| crystal | space group | case | theory | remark | result |
|---|---|---|---|---|---|
| LiCo2Si | Fm-3m | - | GGA-PBEsol | - | density of states within about 0.4 eV of the Fermi energy 0.754 states/eV per atom; shear modulus (VRH average) 127.3 GPa; Hill Young's modulus E_H 312.6 GPa; elastic constant C11 335.6 GPa; elastic constant C12 119.2 GPa; elastic constant C44 141.9 GPa |
| Ti2Rh | C2/m | - | GGA-PBEsol | - | density of states within about 0.4 eV of the Fermi energy 1.024 states/eV per atom |
| hexagonal Mg4NiPdAl2 | #187 | 1/1 superlattice | GGA-PBEsol | - | density of states within about 0.4 eV of the Fermi energy 0.345 states/eV per atom |
| NbS2H | - | sheet, bilayer, one layer rotated by 180°, S directly above S | HSE03 | - | valence band maximum below the vacuum level 6.8 eV |
| hexagonal AgHgGa2O4 | #187 | - | r²SCAN | - | density of states within about 0.4 eV of the Fermi energy 0.257 states/eV per atom |
| tetragonal Ta2WAl | #123 | - | GGA-PBEsol | - | atomic volume 17 Å³/atom |
| IrRh2Al3 | P4/mmm | - | HSE | - | computed band-gap energy 0.0 eV |
| monoclinic Mg2ZnAl2 | #10 | - | MS0 | doubtful: it relaxed to a cell whose proportions differ from the given one's by over 8% | ΔE_f 0.0 eV/atom |
| tetragonal Ta4MnP | #124 | - | HSE | - | density of states within about 0.4 eV of the Fermi energy 0.530 states/eV per atom |
| PdAu2Se | Cmcm | - | WC | - | density of states within about 0.4 eV of the Fermi energy 0.375 states/eV per atom |
| tetragonal Y3ZrRh4 | #123 | - | PET-OMAD-S (machine-learned potential) | - | ΔE_f -0.8 eV/atom |
| tetragonal SrNiRuSi2 | #119 | - | DFT-LDA | doubtful: it includes the strain energy of another functional's geometry | ΔE_f -0.7 eV/atom |